1. hexagonal germanium selenide: r2SCAN+rVV10 energy above hull 0.0 meV/atom, cohesive energy 3.62 eV/atom, density 5.31 g/cm³ [expt.: GeSe (Pnma): cohesive energy 642 kJ/mol (heats of formation); GeSe (orthorhombic, Pnma): density 5.6 g/cm³ (298 K)]
2. Bi₃AsS₃ (P2₁/m): r2SCAN + SOC (remark: The undoped crystal's own electrons and holes change the coefficient by 10 μV/K or more up to 10¹⁹ per cm³ at 300 K, up to 10²⁰ at 600 K and up to 10²⁰ at 900 K, and the second set's often at heavier doping and lower temperature too. Those values hang on the gap, and on giving electrons and holes the same relaxation time. r2SCAN usually makes a gap too narrow. HSE06 gives these bands a gap of 0.05 eV) undoped Seebeck coefficient (third, 300 K) -22 μV/K, undoped Seebeck coefficient (third, 600 K) 26 μV/K, undoped Seebeck coefficient (third, 900 K) 32 μV/K
3. manganese aluminate (Imma), at 600 kelvin: r2SCAN+U frequency below which heat is carried (50%) 96 cm-1, frequency below which heat is carried (90%) 359 cm-1
4. half-Heusler ZrIrAs: DFT-HSE06 electronic permittivity 15.0, refractive index 3.87, birefringence 0.000, reflectance below the gap 0.347, electronic polarisability 11.3 Å³ per formula unit